DFT results

[r2SCAN meta-GGA] HfTaAs (Pnma, no. 62): energy width of the hyperbolic regime = 0.00 eV, chroma C* = 3, color coordinate L* = 77.6, a* value = -1, CIE b* = 3, smallest eigenvalue of the plasma frequency tensor = 3.00 eV
[r2SCAN+rVV10] Cu₂TiTe₃ (C2/m, no. 12): energy width of the hyperbolic regime = 0.00 eV, chroma C* = 0.0, color coordinate L* = 71, a* value = 0.00, CIE b* = 0.0, flat-surface solar absorptance = 58 %